{"compound": "Co2NiSi6", "space_group": "#164", "system": "point defect Mn_Co, 12.5% Mn", "method": "DFT-PBE", "remark": "doubtful", "total magnetic moment per cell [μ_B]": 0.472, "highest spin magnetic moment among all atomic sites [μ_B]": 0.378}
{"compound": "Si2CGe", "space_group": "Cm", "system": "B substituting for C (site 1 of 3), 16.7% B", "method": "DFT (LDA)", "density of states N(E) averaged over approximately EF ± 0.4 eV [states/eV per atom]": 0.122}
{"compound": "ordered MgS0.5Te0.5", "space_group": "#156", "system": "point defect V_Te (q = 0) (site 1 of 2), 32-atom cell", "method": "DFT-PBEsol", "calculated max. energy gap near EF [eV]": 1.407, "calculated ε(lowest unoccupied) − ε(highest occupied) [eV]": 1.407}
{"compound": "Ba2Ge2InMg", "space_group": "#25", "system": "point defect Mn_Mg, 1 in 4", "method": "MACE-MPA-0 (machine-learned potential)", "ΔE_sub [eV]": 0.8}
{"compound": "CN2Ti2Zr", "space_group": "#139", "system": "(110) facet, 4.4 Å film", "method": "DFT-PBEsol", "E_vac − EF [eV]": 2.8}
{"compound": "NaS2Y", "space_group": "#166", "system": "point defect Mg_Y, 1 in 7", "method": "DFT-PBE", "ΔE_sub [eV]": 3.9}
{"compound": "Co3Ni", "space_group": "#123", "method": "vdW-DF-cx", "formation energy per atom [eV/atom]": 0.0}
{"compound": "Al2InP3", "space_group": "#44", "method": "DFT (r2SCAN)", "calculated electronic band gap [eV]": 1.8}
{"compound": "Cd2SSe2Zn", "space_group": "#119", "system": "point defect S_i (q = 0), 30-atom cell", "method": "PBE0", "calculated max. energy gap near EF [eV]": 2.393, "calculated ε(lowest unoccupied) − ε(highest occupied) [eV]": 2.393}
{"compound": "Sb2S3", "system": "sheet", "method": "PBE0@PBE", "calculated electronic band gap [eV]": 1.8}
{"compound": "GeSb2SeTe3", "space_group": "#160", "system": "point defect Ge_i (q = 0), 28-atom cell, from the pure elements", "method": "DFT (LDA)", "remark": "doubtful: it includes the strain energy of another functional's geometry", "formation energy [eV]": 1.4}
{"compound": "HfO3TeZr", "space_group": "#25", "system": "sheet, 2 layers", "method": "DFT (r2SCAN)", "remark": "doubtful", "ionization potential (IP) [eV]": 5.3}